Calculated properties

compound	case	method	remark	result
bare α-Al2O3(0001)	ordered monolayer of the phosphonic acid C8H19O3P (R-PO(OH)2 → RPO3H* + H*, R = octyl, H* on a surface anion), 3.41 molecules per nm², 2 per cell	rev-vdW-DF2	this kind of calculation missed its lab check; protons moved, so the layer isn't quite the equation's product; includes a rearrangement of the surface	monolayer thickness (from the uncoated surface's top atom to the molecules', not counting H) 10.2 Å
reaction Ir(hfac)* → Ir* + hfac* on Ir(211)	hfac: hexafluoroacetylacetonate	harmonic transition-state theory on optB88-vdW//rev-vdW-DF2	the same calculation in rev-vdW-DF2 missed its lab check on barriers; the barrier may be too low, as DFT didn't follow the whole path	log10 of the forward rate constant in s⁻¹ (200 °C) 6.2; log10 of the forward rate constant in s⁻¹ (300 °C) 7.4; log10 of the forward rate constant in s⁻¹ (400 °C) 8.3; log10 of the backward rate constant in s⁻¹ (300 °C, per site at unit coverages) 6.9
monoclinic ZrO$_2$	nearest-neighbor $\mathrm{F_{i}}$–$\mathrm{H_{i}}$ pair, charge-state-specific ground-state geometry	DD-r2SCAN	the supercell may bias an open shell's anisotropy; not checked against measurements	lowest principal value of the elastic dipole (positive if it expands the crystal) (charge +1, Fermi level at the valence band top) -1.7 eV; middle principal value of the elastic dipole (positive if it expands the crystal) (charge +1, Fermi level at the valence band top) 2.9 eV; highest principal value of the elastic dipole (positive if it expands the crystal) (charge +1, Fermi level at the valence band top) 8.6 eV
MoO* dissociation into Mo* and O* on the Si-terminated (10$\bar{1}$1) surface of hexagonal MoSi$_2$	-	RPBE//rev-vdW-DF2	this method puts whole depositions too far uphill	reaction energy (each species adsorbed separately) 0.25 eV
2,2,6,6-tetramethyl-3,5-heptanedione (enol) adsorbed on amorphous SiO2 with 4.1 OH per nm²	non-dissociative adsorption, θ = 0.34 nm⁻²	ωB97M-V//r2SCAN+rVV10	the same calculation in r2SCAN+rVV10 missed its lab check; one small patch, and a learned potential made the glass; the surface is metastable, as it has a lower form	adsorption energy (negative if bound) -1.33 eV
vacancy-compensated Ti-doped Al$_{0.75}$Sc$_{0.25}$N in the layered hexagonal phase, kept flat, with 12.5% Ti and 4.17% vacancies per cation site	fully relaxed, single Al$_{28}$Sc$_{12}$Ti$_6$N$_{48}$ SQS	HSE06 on r2SCAN+rVV10 geometries	this method missed its lab check	calculated band gap (counting any defect levels) 2.4 eV
La in place of Si in the a-SiO$_2$ stack between TiN(001) electrodes, with an added 1.7 O/nm²	site coordinated to 1 N and 3 O, 2.9 Å from the electrode's surface plane at interface 1, 8.6×10¹³ cm⁻²	r²SCAN	one site in one model; the defect moves or rebonds away from this site; not checked against measurements	formation energy at the electrode's Fermi level (against double hcp La and Si) -2.05 eV
clean tungsten (110) surface	reaction Mo(CO)6 → Mo(CO)5* + CO* at a full inhibitor layer of ethanethiol (bound by EtSH → C2H5S* + ½ H2; 6.1 per nm²), less one molecule per cell,, simulation cell cross-section 1.48 nm²	optB88-vdW//r2SCAN+rVV10	not checked against measurements; the inhibitors move aside, over an unknown barrier; the top may be a constrained point on the way into the layer	transition-state energy (relative to the separated reactants) -0.16 eV; shift of the transition-state energy by the inhibitor (inhibited less uninhibited surface, each at its best site) 4.34 eV